DFT results

We ran r2SCAN+rVV10 on PtRh<sub>2</sub>Te<sub>6</sub> [P-31m] and found that its distance between the nearest rhodium and tellurium atoms is 2.65 Å and its distance between the nearest platinum and tellurium atoms is 2.69 Å.
When Ba<sub>2</sub>CrO<sub>5</sub> [I4mm] is calculated with r2SCAN with spin–orbit coupling, the r2SCAN-calculated gap including spin-orbit effects is 1.34 eV.
When Gd(NO3)3·6H2O [P-1] is calculated with r2SCAN+rVV10, the average electron effective mass is 20.00 m₀.
When Ag<sub>3</sub>PtF<sub>8</sub> [C222] is calculated with r2SCAN, the formation energy from the elements is -1.36 eV atom⁻¹.
We ran r2SCAN on W<sub>5</sub>Mo<sub>6</sub>Cr [Immm] and found that its magnetic moment per atom is 0.02 μB/atom.
When La<sub>2</sub>HAsO [I-4m2] is calculated with HSE06, the calculated band-gap energy is 0.47 eV.
We ran HSE06 on C<sub>32</sub>H<sub>34</sub>B<sub>2</sub>N<sub>4</sub>O<sub>4</sub> [P-1] and found that its calculated direct band gap is 1.68 eV and its calculated SOC-corrected band gap is 1.65 eV.
We ran r2SCAN on CuAl2-type iron distannide and found that its shear elastic modulus is 61.2 GPa, its modulus of elasticity is 147 GPa, its Poisson's ratio is 0.20, its ρ is 8.45 g/cm3, its bulk modulus (K) is 81.3 GPa and its universal anisotropy index (5G_V/G<sub>R</sub> + K<sub>V</sub>/K<sub>R</sub> − 6) is 0.22.
When Y<sub>12</sub>Pd<sub>6</sub>Al [Im-3] is calculated with r2SCAN, the absorption cross section per unit volume of a small sphere in water from 400 to 700 nm is 22 μm²/μm³ and the absorption cross section per unit volume of a small sphere in water from 700 to 1350 nm is 5.1 μm²/μm³.
We ran r2SCAN+rVV10 on Ag<sub>8</sub>BiTe<sub>6</sub> [R-3] and found that its average Ag Bader charge is 0.12 e, its average Bi Bader charge is 0.81 e and its average Te Bader charge is -0.30 e.
We ran r2SCAN+U shifted to the HSE06 gap on BiNiSbO<sub>6</sub> [P4<sub>2</sub>nm] and found that its ordinary-ray index of refraction at a wavelength of 589 nm is 2.51 and its refractive index at 589 nm for light polarized along c is 2.48.
When Mg<sub>4</sub>Pd<sub>2</sub>Ga<sub>5</sub> [P2/m] is calculated with r2SCAN, the ε<sub>2</sub> at 3 eV excluding the intraband (Drude) term is 9.3 and the ε<sub>2</sub> at 5 eV excluding the intraband (Drude) term is 3.7.
When La<sub>2</sub>Ag<sub>3</sub>Al<sub>4</sub>Sn [P-4m2] is calculated with r2SCAN, the unscreened Drude ħω_p is 4.33 eV, the minimum principal-axis bare plasma energy ħω_p,min is 2.98 eV, the lowest volume plasmon energy E<sub>p</sub> is 12.34 eV, the plasmonic quality factor −ε<sub>1</sub>/ε<sub>2</sub> at 633 nm is 0.13, the solar absorptance of an opaque sample is 42 % and the daylight transmission at 10 nm thickness is 22 %.
When LaGa<sub>2</sub>Ge<sub>2</sub> [I4/mmm] is calculated with r2SCAN, the reflectivity (450 nm) is 65 %, the reflectivity (550 nm) is 64 %, the reflectivity (633 nm) is 66 % and the reflectivity (650 nm) is 66 %.
When CuCo<sub>2</sub>F<sub>9</sub> [C2] is calculated with r2SCAN+U, the average volume of copper atoms by Bader partitioning is 7.0 Å³, the average volume of cobalt atoms by Bader partitioning is 7.0 Å³ and the average volume of fluorine atoms by Bader partitioning is 14.4 Å³.
When Sc4Rh2CuAg [R-3m] is calculated with r2SCAN, the elastic constant C<sub>11</sub> is 171 GPa, the elastic constant C<sub>12</sub> is 95.0 GPa, the elastic constant C<sub>13</sub> is 91.0 GPa, the elastic constant C<sub>33</sub> is 171 GPa, the elastic constant C<sub>44</sub> is 35.7 GPa and the elastic constant C<sub>14</sub> is -3.9 GPa.
When MgCoSn<sub>2</sub>V<sub>3</sub>(PO<sub>4</sub>)<sub>6</sub> [P1] is calculated with r2SCAN+U, the μ_Co is -2.57 μ_B.
We ran r2SCAN on ZnInSn [P-1] and found that its absorption cross section per unit volume of a small sphere in water from 400 to 700 nm is 5.0 μm²/μm³ and its absorption cross section per unit volume of a small sphere in water from 700 to 1350 nm is 1.5 μm²/μm³.
We ran r2SCAN+U shifted to the HSE06 gap on BaCuFeAmO<sub>5</sub> [P4mm] and found that its n(0) is 2.53, its electronic dielectric constant is 6.41, its optical constant n at 589 nm is 3.59, its optical birefringence (λ → ∞) is 0.538, its birefringence at 589 nm is 1.664 and its threshold energy for direct absorption of 1 per micrometer is 2.07 eV.
We ran HSE06 on Y6CTe3S2 [C2/m] and found that its calculated SOC-corrected band gap is 0.00 eV.
When ScPtAl<sub>5</sub> [P4/mmm] is calculated with r2SCAN, the position of the reflectivity dip is 660 nm and the R at the reflectance dip is 52 %.
When Ca<sub>2</sub>IrPd<sub>3</sub>Sb<sub>4</sub> [P-4m2] is calculated with r2SCAN, the DOS at E<sub>F</sub> with SOC is 0.55 per eV per atom.
We ran r2SCAN on ZrTi<sub>6</sub>Sn<sub>6</sub> [P6/mmm] and found that its magnetic moment per atom is 0.00 μB/atom.
When BaCa<sub>2</sub> [Fd-3m] is calculated with r2SCAN, the mean atomic volume is 53.3 Å³/atom.